Simulation summary

reaction MoH2Cp2(g) + 2 SiH4(g) → MoSi2(s) + CpH(g) + 5/2 C2H2(g) + 9/2 H2(g) by r2SCAN+rVV10//rev-vdW-DF2 (remark: this method missed its lab check, putting depositions too far uphill) => electronic reaction energy ΔEr 4.02 eV, free energy of reaction, ΔGr, at 200 °C and a partial pressure of 1 bar for each gas 0.41 eV, free energy of reaction, ΔGr, at 300 °C and a partial pressure of 1 bar for each gas -0.27 eV, free energy of reaction, ΔGr, at 400 °C and a partial pressure of 1 bar for each gas -0.97 eV
reaction Ir(acac)(CO)2(g) + 3/2 N2H4(g) → Ir(s) + 3 HCN(g) + 4 CO(g) + 5 H2(g), acac: acetylacetonate by RPBE//rev-vdW-DF2 (remark: this method missed its lab check, putting depositions too far uphill) => electronic reaction energy ΔEr 7.08 eV, free energy of reaction, ΔGr, at 200 °C and a partial pressure of 1 bar for each gas -0.84 eV, free energy of reaction, ΔGr, at 300 °C and a partial pressure of 1 bar for each gas -2.17 eV, free energy of reaction, ΔGr, at 400 °C and a partial pressure of 1 bar for each gas -3.51 eV
reaction Rh(acac)(cod)(g) + 67/2 O3(g) → Rh(s) + 13 CO2(g) + 67/2 O2(g) + 19/2 H2O(g), acac: acetylacetonate, cod: 1,5-cyclooctadiene by RPBE//rev-vdW-DF2 (remark: this method missed its lab check, putting depositions too far uphill) => electronic reaction energy ΔEr -118.09 eV, free energy of reaction, ΔGr, at 200 °C and a partial pressure of 1 bar for each gas -132.71 eV, free energy of reaction, ΔGr, at 300 °C and a partial pressure of 1 bar for each gas -135.86 eV, free energy of reaction, ΔGr, at 400 °C and a partial pressure of 1 bar for each gas -138.92 eV
reaction WO2Cl2(g) + 3/2 Si2H6(g) → W(s) + SiCl2(g) + 2 SiO(g) + 9/2 H2(g) by optB88-vdW//rev-vdW-DF2 (remark: this method missed its lab check, putting depositions too far uphill) => electronic reaction energy ΔEr 3.16 eV, free energy of reaction, ΔGr, at 200 °C and a partial pressure of 1 bar for each gas -0.04 eV, free energy of reaction, ΔGr, at 300 °C and a partial pressure of 1 bar for each gas -0.65 eV, free energy of reaction, ΔGr, at 400 °C and a partial pressure of 1 bar for each gas -1.26 eV
reaction Pt(acac)2(g) + 3/4 CH3CH(CH3)OH(g) → Pt(s) + 7/4 Hacac(g) + 3/4 CH3C(CH3)O(g) + 3/8 C2H4(g) + 1/2 CO(g), Hacac: acetylacetone (enol), acac: acetylacetonate by optB88-vdW//rev-vdW-DF2 (remark: this method missed its lab check, putting depositions too far uphill) => electronic reaction energy ΔEr -0.06 eV, free energy of reaction, ΔGr, at 200 °C and a partial pressure of 1 bar for each gas -1.66 eV, free energy of reaction, ΔGr, at 300 °C and a partial pressure of 1 bar for each gas -1.95 eV, free energy of reaction, ΔGr, at 400 °C and a partial pressure of 1 bar for each gas -2.24 eV
reaction TiCl4(g) + 11/2 SiH4(g) → TiSi2(s) + 1/2 SiCl2(g) + 3 SiH3Cl(g) + 13/2 H2(g) by optB88-vdW//rev-vdW-DF2 (remark: this method missed its lab check, putting depositions too far uphill) => electronic reaction energy ΔEr 0.89 eV, free energy of reaction, ΔGr, at 200 °C and a partial pressure of 1 bar for each gas -1.14 eV, free energy of reaction, ΔGr, at 300 °C and a partial pressure of 1 bar for each gas -1.52 eV, free energy of reaction, ΔGr, at 400 °C and a partial pressure of 1 bar for each gas -1.92 eV
reaction Cu(hfac)2(g) + 14 (CH3)2NNH2(g) → Cu(s) + 14 CH3NCH2(g) + 6 HCN(g) + 4 CO(g) + 13 H2(g) + 4 N2(g) + 12 HF(g), hfac: hexafluoroacetylacetonate by RPBE//rev-vdW-DF2 (remark: this method missed its lab check, putting depositions too far uphill) => electronic reaction energy ΔEr 4.56 eV, free energy of reaction, ΔGr, at 200 °C and a partial pressure of 1 bar for each gas -27.98 eV, free energy of reaction, ΔGr, at 300 °C and a partial pressure of 1 bar for each gas -33.64 eV, free energy of reaction, ΔGr, at 400 °C and a partial pressure of 1 bar for each gas -39.35 eV
reaction 2 Ni(dmap)2(g) + 4 SiHCl3(g) → Ni2Si(s) + 4 CH3N(CH3)CH2C(CH3)O(g) + 3 SiCl4(g) + 4 H2(g), dmap: 1-dimethylamino-2-propoxide by RPBE//rev-vdW-DF2 (remark: this method missed its lab check, putting depositions too far uphill) => electronic reaction energy ΔEr -0.91 eV, free energy of reaction, ΔGr, at 200 °C and a partial pressure of 1 bar for each gas -5.68 eV, free energy of reaction, ΔGr, at 300 °C and a partial pressure of 1 bar for each gas -6.53 eV, free energy of reaction, ΔGr, at 400 °C and a partial pressure of 1 bar for each gas -7.37 eV
reaction Mo2N(s) + MoO2Br2(g) → MoBr2(s) + MoO2(s) + MoN(s) by rev-vdW-DF2 (remark: this method missed its lab check, putting depositions too far uphill) => electronic reaction energy ΔEr -2.52 eV, free energy of reaction, ΔGr, at 200 °C and a partial pressure of 1 bar for each gas -1.26 eV, free energy of reaction, ΔGr, at 300 °C and a partial pressure of 1 bar for each gas -1.01 eV, free energy of reaction, ΔGr, at 400 °C and a partial pressure of 1 bar for each gas -0.76 eV
the reaction 4 HfCpCl3(g) + 1/2 H2(g) + 2 SiH4(g) → HfSi2(s) + 3 HfCl4(g) + 17/2 C2H2(g) + 3 CH4(g) by rev-vdW-DF2 (remark: this method missed its lab check, putting depositions too far uphill) => electronic reaction energy ΔEr 17.76 eV, free energy of reaction, ΔGr, at 200 °C and a partial pressure of 1 bar for each gas 11.29 eV, free energy of reaction, ΔGr, at 300 °C and a partial pressure of 1 bar for each gas 10.01 eV, free energy of reaction, ΔGr, at 400 °C and a partial pressure of 1 bar for each gas 8.72 eV
reaction Mo(N(CH3)2)4(g) + 4 NH3(g) → Mo(s) + 8 HCN(g) + 14 H2(g) by r2SCAN+rVV10//rev-vdW-DF2 (remark: this method missed its lab check, putting depositions too far uphill) => electronic reaction energy ΔEr 18.45 eV, free energy of reaction, ΔGr, at 200 °C and a partial pressure of 1 bar for each gas 4.22 eV, free energy of reaction, ΔGr, at 300 °C and a partial pressure of 1 bar for each gas 1.94 eV, free energy of reaction, ΔGr, at 400 °C and a partial pressure of 1 bar for each gas -0.37 eV
reaction Zr(CH3)2Cp2(g) + 4 SiH3Cl(g) → ZrSi2(s) + CpH(g) + 2 SiCl2(g) + 7/2 C2H4(g) + 4 H2(g) by r2SCAN+rVV10//rev-vdW-DF2 (remark: this method missed its lab check, putting depositions too far uphill) => electronic reaction energy ΔEr 4.69 eV, free energy of reaction, ΔGr, at 200 °C and a partial pressure of 1 bar for each gas 1.07 eV, free energy of reaction, ΔGr, at 300 °C and a partial pressure of 1 bar for each gas 0.33 eV, free energy of reaction, ΔGr, at 400 °C and a partial pressure of 1 bar for each gas -0.40 eV
reaction Ru(PhEt)(chd)(g) + 1/2 O2(g) → Ru(s) + PhEt(g) + C6H6(g) + H2O(g), PhEt: ethylbenzene, chd: 1,3-cyclohexadiene by RPBE//rev-vdW-DF2 (remark: this method missed its lab check, putting depositions too far uphill) => electronic reaction energy ΔEr -3.75 eV, free energy of reaction, ΔGr, at 200 °C and a partial pressure of 1 bar for each gas -4.99 eV, free energy of reaction, ΔGr, at 300 °C and a partial pressure of 1 bar for each gas -5.24 eV, free energy of reaction, ΔGr, at 400 °C and a partial pressure of 1 bar for each gas -5.49 eV
reaction 5/3 Al(CH3CH(CH2)CH3)3(g) + Co(tmeda)Cl2(g) → CoAl(s) + 2/3 AlCl3(g) + tmeda(g) + 5 CH3C(CH2)CH3(g) + 5/2 H2(g), tmeda: tetramethylethylenediamine by r2SCAN+rVV10//rev-vdW-DF2 (remark: this method missed its lab check, putting depositions too far uphill) => electronic reaction energy ΔEr 2.22 eV, free energy of reaction, ΔGr, at 200 °C and a partial pressure of 1 bar for each gas -3.09 eV, free energy of reaction, ΔGr, at 300 °C and a partial pressure of 1 bar for each gas -4.02 eV, free energy of reaction, ΔGr, at 400 °C and a partial pressure of 1 bar for each gas -4.96 eV
reaction Hf(CH3)2Cp2(g) + SiH3N(CH3)2(g) → HfSi(s) + 2 CpH(g) + HN(CH3)2(g) + 1/2 C2H4(g) + CH4(g) by rev-vdW-DF2 (remark: this method missed its lab check, putting depositions too far uphill) => electronic reaction energy ΔEr 0.67 eV, free energy of reaction, ΔGr, at 200 °C and a partial pressure of 1 bar for each gas -0.83 eV, free energy of reaction, ΔGr, at 300 °C and a partial pressure of 1 bar for each gas -1.17 eV, free energy of reaction, ΔGr, at 400 °C and a partial pressure of 1 bar for each gas -1.49 eV
the reaction Ni(EtCp)2(g) + SiH3CH3(g) → NiSi(s) + 2 cyclo[C(CHCH3)CHCHCHCH](g) + 1/2 C2H4(g) + 3 H2(g) by optB88-vdW//rev-vdW-DF2 (remark: this method missed its lab check, putting depositions too far uphill) => electronic reaction energy ΔEr 1.26 eV, free energy of reaction, ΔGr, at 200 °C and a partial pressure of 1 bar for each gas -1.33 eV, free energy of reaction, ΔGr, at 300 °C and a partial pressure of 1 bar for each gas -1.77 eV, free energy of reaction, ΔGr, at 400 °C and a partial pressure of 1 bar for each gas -2.22 eV
reaction 3 Mo(C6H6)2(g) + 6 SiH2I2(g) → Mo3Si(s) + 6 C6H6(g) + SiI4(g) + 4 SiI2(g) + 6 H2(g) by r2SCAN+rVV10//rev-vdW-DF2 (remark: this method missed its lab check, putting depositions too far uphill) => electronic reaction energy ΔEr 0.49 eV
the reaction Ti(N(CH3)2)3Cp(g) + 1/2 Si2Cl6(g) → TiSi(s) + 4 C2H4(g) + 3 HCN(g) + 1/2 H2(g) + 3 HCl(g) by optB88-vdW//rev-vdW-DF2 (remark: this method missed its lab check, putting depositions too far uphill) => electronic reaction energy ΔEr 10.37 eV, free energy of reaction, ΔGr, at 200 °C and a partial pressure of 1 bar for each gas 2.92 eV, free energy of reaction, ΔGr, at 300 °C and a partial pressure of 1 bar for each gas 1.56 eV, free energy of reaction, ΔGr, at 400 °C and a partial pressure of 1 bar for each gas 0.21 eV
reaction Sc(N(CH3)2)3(g) + SiH3Cl(g) → ScSi(s) + 3 CH3NCH2(g) + 5/2 H2(g) + HCl(g) by RPBE//rev-vdW-DF2 (remark: this method missed its lab check, putting depositions too far uphill) => electronic reaction energy ΔEr 3.10 eV, free energy of reaction, ΔGr, at 200 °C and a partial pressure of 1 bar for each gas -0.21 eV, free energy of reaction, ΔGr, at 300 °C and a partial pressure of 1 bar for each gas -0.80 eV, free energy of reaction, ΔGr, at 400 °C and a partial pressure of 1 bar for each gas -1.38 eV
reaction Ni(acac)2(g) → Ni(s) + 9/2 C(s) + 2 CO2(g) + 7/2 CH4(g), acac: acetylacetonate by optB88-vdW//rev-vdW-DF2 (remark: this method missed its lab check, putting depositions too far uphill) => electronic reaction energy ΔEr -2.71 eV, free energy of reaction, ΔGr, at 200 °C and a partial pressure of 1 bar for each gas -5.79 eV, free energy of reaction, ΔGr, at 300 °C and a partial pressure of 1 bar for each gas -6.37 eV, free energy of reaction, ΔGr, at 400 °C and a partial pressure of 1 bar for each gas -6.93 eV
reaction 3 MoO2Br2(g) + 8 NH3(g) → MoN(s) + 2 MoOBr3(g) + 8 H2(g) + 7/2 N2(g) + 4 H2O(g) by r2SCAN+rVV10//rev-vdW-DF2 (remark: this method missed its lab check, putting depositions too far uphill) => electronic reaction energy ΔEr 6.64 eV, free energy of reaction, ΔGr, at 200 °C and a partial pressure of 1 bar for each gas 1.10 eV, free energy of reaction, ΔGr, at 300 °C and a partial pressure of 1 bar for each gas 0.30 eV, free energy of reaction, ΔGr, at 400 °C and a partial pressure of 1 bar for each gas -0.52 eV
the reaction Cu(hfac)2(g) + 2 [Al(CH3)2Cl]2(g) + 21/2 H2(g) → CuAl(s) + Al(hfac)(CH3)2(g) + 2 Al(CH3)Cl2(g) + CH3CCH(g) + C2H4(g) + 4 CH4(g) + 2 H2O(g) + 6 HF(g), hfac: hexafluoroacetylacetonate by RPBE//rev-vdW-DF2 (remark: this method missed its lab check, putting depositions too far uphill) => electronic reaction energy ΔEr -7.61 eV, free energy of reaction, ΔGr, at 200 °C and a partial pressure of 1 bar for each gas -9.78 eV, free energy of reaction, ΔGr, at 300 °C and a partial pressure of 1 bar for each gas -10.50 eV, free energy of reaction, ΔGr, at 400 °C and a partial pressure of 1 bar for each gas -11.18 eV
the reaction Co(iPr-dad)2(g) + 8 SiH2I2(g) → CoSi2(s) + 2 CH3CCH(g) + 3 C2H4(g) + 6 SiI2(g) + 4 HCN(g) + 10 H2(g) + 4 HI(g), iPr-dad: 1,4-diisopropyl-1,4-diazabutadiene by RPBE//rev-vdW-DF2 (remark: this method missed its lab check, putting depositions too far uphill) => electronic reaction energy ΔEr 18.77 eV, free energy of reaction, ΔGr, at 200 °C and a partial pressure of 1 bar for each gas 2.69 eV, free energy of reaction, ΔGr, at 300 °C and a partial pressure of 1 bar for each gas -0.20 eV, free energy of reaction, ΔGr, at 400 °C and a partial pressure of 1 bar for each gas -3.10 eV
formation of solid Mo5Si3 via 5 MoOCl4(g) + 3 SiCl4(g) + 21 H2(g) → Mo5Si3(s) + 32 HCl(g) + 5 H2O(g) by RPBE//rev-vdW-DF2 (remark: this method missed its lab check, putting depositions too far uphill) => electronic reaction energy ΔEr 8.57 eV, free energy of reaction, ΔGr, at 200 °C and a partial pressure of 1 bar for each gas 2.98 eV, free energy of reaction, ΔGr, at 300 °C and a partial pressure of 1 bar for each gas 1.62 eV, free energy of reaction, ΔGr, at 400 °C and a partial pressure of 1 bar for each gas 0.30 eV